intermetallic WNi$_5$Al$_4$ in P4/mmm, +3% biaxial strain in the (001) plane by DFT-LDA → N(E) within ~0.2 eV of E$_F$ 0.617 states/eV per atom
Ge$_3$Se$_4$ in C2/m, +0.8% biaxial strain in the (010) plane by DFT (r2SCAN) → N(E) within ~0.2 eV of E$_F$ 0.345 states/eV per atom, elastic strain energy 0.755 meV per atom, average in-plane stress (tensile positive) 0.751 GPa
intermetallic Ta$_2$CrMn in Fm$\bar{3}$m by DFT (PBEsol) → N(E) within ~0.2 eV of E$_F$ 0.750 states/eV per atom, average v$_F$ 4.023 10⁵ m/s, shear modulus (VRH average) 100.2 GPa, Hill-averaged Young's modulus 265.0 GPa, stiffness matrix element C11 450.0 GPa, stiffness matrix element C12 147.2 GPa
intermetallic CoPd$_4$Ni$_2$Cu in P4mm, +2% biaxial strain in the (001) plane by DFT (r2SCAN) → N(E) within ~0.2 eV of E$_F$ 0.965 states/eV per atom, spin polarization near E$_F$ -69.72 %, maximum local spin moment 2.232 μB, elastic strain energy 4.046 meV per atom, average in-plane stress (tensile positive) 2.465 GPa
BaHgBi in P63/mmc by PBEsol+D3 → N(E) within ~0.2 eV of E$_F$ 0.487 states/eV per atom
palladium silicide (Pd$_3$Si$_4$) in R$\bar{3}$m, +2.4% biaxial strain in the (0001) plane by DFT (PBEsol) → N(E) within ~0.2 eV of E$_F$ 0.320 states/eV per atom, elastic strain energy 13.26 meV per atom, average in-plane stress (tensile positive) 5.676 GPa
AgPtIn3 in P2/m by DFT (PBEsol) → N(E) within ~0.2 eV of E$_F$ 0.255 states/eV per atom
intermetallic Y$_4$FeRuCo$_2$ in Pm, +1.5% biaxial strain in the (010) plane, other dimensions held by DFT (r2SCAN) → N(E) within ~0.2 eV of E$_F$ 0.821 states/eV per atom, spin polarization near E$_F$ -39.82 %, maximum local spin moment 2.237 μB
strontium lanthanum tungsten oxide (Sr$_2$LaWO$_6$) in C2/m, +0.5% biaxial strain in the (001) plane by DFT (PBEsol) → N(E) within ~0.2 eV of E$_F$ 0.425 states/eV per atom, elastic strain energy 0.285 meV per atom, average in-plane stress (tensile positive) 0.737 GPa
intermetallic TiCr$_5$Ga$_2$ in P$\bar{4}$m2, -1.5% uniaxial strain along [100] by DFT (r2SCAN) → N(E) within ~0.2 eV of E$_F$ 0.564 states/eV per atom, elastic strain energy 1.200 meV per atom
intermetallic MnFe$_3$PtCo in Pmm2, on the lattice of MnFe3PtPd by hybrid DFT (HSE06) → N(E) within ~0.2 eV of E$_F$ 0.335 states/eV per atom, spin polarization near E$_F$ -39.97 %, maximum local spin moment 3.788 μB
Sc2FeGa4Sn2 in I4/mmm by DFT (PBEsol) → N(E) within ~0.2 eV of E$_F$ 0.267 states/eV per atom, shear modulus (VRH average) 28.59 GPa, Hill-averaged Young's modulus 77.40 GPa, stiffness matrix element C11 168.1 GPa, stiffness matrix element C12 36.50 GPa, stiffness matrix element C13 53.72 GPa